K$_7$(P$_6$O$_{18}$)(NO$_3$)·H$_2$O (#1) | r2SCAN | mean atoms-in-molecules (AIM) basin volume for K: 20.3 Å³ | mean atoms-in-molecules (AIM) basin volume for P: 3.0 Å³ | mean atoms-in-molecules (AIM) basin volume for N: 5.6 Å³ | mean atoms-in-molecules (AIM) basin volume for H: 1.9 Å³ | mean atoms-in-molecules (AIM) basin volume for O: 17.5 Å³